| Compound | Symmetry | System | Theory | Conduction-band effective mass [m_e] |
|---|---|---|---|---|
| Ba2ZrPbO6 | P4/mmm | - | DFT (PBE) | 0.29 |
| HZO (HfZrO<sub>4</sub>) | Pc, No. 7 | +0.8% biaxial strain in the (001) plane | SCAN | 2.17 |